{"formula": "B1 PbSe", "case": "copper replacing lead", "xc": "r²SCAN+rVV10", "Bader charge of the Cu atom (defect charge -1) [e]": 0.37}
{"formula": "(110) CuCl", "case": "top Cu atom (originally bonded to 3 Cl) carrying 1 CH3 (the surface has 1 Cl fewer), lateral cell area of 1.60 nm²", "xc": "r²SCAN+rVV10", "remark": "the whole slab distorted, so it may not be the real surface", "Bader charge of the Cu atom [e]": 0.53, "total Bader charge of the ligands [e]": -0.30, "outward displacement of the Cu atom [Å]": -0.11, "length of the Cu atom's shortest bond to the surface [Å]": 2.25, "number of the Cu atom's remaining bonds to the surface": 2}